With DFT-r2SCAN, we obtain for KInCl2 (R-3m, rhombohedral) a CBM effective mass of 0.61 m₀.

With MACE-MPA-0 (machine-learned potential), we obtain for delafossite YCuO2 (R-3m, rhombohedral) (under biaxial strain of +1% in the (11-20) plane) a cell volume per atom of 16.1 A^3/atom.

Calculations on Zr3P4 (I-43d, cubic) with mBEEF yield an electronic DOS in a window of about ±0.4 eV centered on the Fermi energy of 0.177 states/eV per atom.

With DFT-PBEsol, we obtain for InGe2 (C2/m, monoclinic) a lattice parameter a of 4.679 angstrom, a b of 4.691 angstrom, a lattice parameter c of 6.136 angstrom, a ρ of 6.952 g cm⁻³, a mean nearest-neighbour distance of 2.898 angstrom and an average bond length from Ge to its 13 closest atoms of 3.118 angstrom.

Calculations on CuPt-type Ga2AsSb with DFT-PBEsol yield an E_form of -0.18 eV/atom.

With GAM, we obtain for Y3Ru2Cd (P4/mmm) a cell volume per atom of 22.6 A^3/atom.

With DFT-PBEsol, we obtain for Ta4C2SiGe (P-6m2, hexagonal) (remark: without LO-TO splitting) a highest-frequency Γ mode without LO–TO splitting of 652 cm⁻¹.

Calculations on SnZnSe2 (R3m) (at 1 GPa) with DFT (LDA) (remark: doubtful: the gap is so narrow that the bands may be crossed or inverted) yield a calculated bandgap energy of 0.12 eV.